Ba4Mn3HfO12 (R-3m), at 600 K | r2SCAN+U | frequency at 50% cumulative lattice thermal conductivity for 100 nm grains: 68 cm^-1 | frequency at 90% cumulative lattice thermal conductivity for 100 nm grains: 309 cm^-1
tetragonal Cl4 K2 Pd1 (P4/mmm) | r2SCAN and r2SCAN+rVV10 | static relative permittivity: 4.5
orthorhombic Au2 Ba1 Si1 Te4 (I222) | r2SCAN+rVV10 | Si–Te nearest-neighbor distance: 2.53 Å | Au–Te nearest-neighbor distance: 2.62 Å | Ba–Te nearest-neighbor distance: 3.59 Å
Th(AsO4)F (C2/m) | DFT-r2SCAN | phonon free energy at 50 K: 65 meV/atom | phonon free energy at 100 K: 63 meV/atom | phonon free energy at 200 K: 51 meV/atom | phonon free energy at 298 K: 31 meV/atom | phonon free energy at 600 K: -65 meV/atom | phonon free energy at 1000 K: -248 meV/atom
rhombohedral N4 Th3 (R-3m), temp. 300 K | DFT-r2SCAN | phonon frequency below which 50% of the heat is carried: 50 cm^-1 | phonon frequency below which 90% of the heat is carried: 186 cm^-1
orthorhombic Cd2 Hg1 S1 Se2 (Cmc21) | r2SCAN+rVV10 | maximum phonon frequency: 290 cm^-1 | highest Γ-point LO phonon wavenumber: 290 cm^-1 | average phonon wavenumber: 132 cm^-1 | Debye temperature from the mean phonon frequency: 254 K | maximum phonon gap width Δω_max: 42 cm^-1 | vibrational zero-point energy: 24.6 meV/atom
rhombohedral As2 Ca1 Ga2 O7 (R32), conduction-band electrons | r2SCAN + spin-orbit coupling | thermopower at 600 K for a doping level of 1e+18 cm⁻³: -714 μV K⁻¹ | thermopower at 600 K for a doping level of 1e+19 cm⁻³: -516 μV K⁻¹ | thermopower at 600 K for a doping level of 1e+20 cm⁻³: -317 μV K⁻¹ | thermopower at 600 K for a doping level of 1e+21 cm⁻³: -121 μV K⁻¹
orthorhombic Ba4 Bi1 In1 O8 (Cmmm) | DFT-r2SCAN | wavenumber ν̃ of the most intense IR line: 291 cm^-1 | IIR of the strongest band: 1385 km/mol | total integrated IR intensity: 9791 km/mol | highest polar longitudinal optical phonon frequency: 637 cm^-1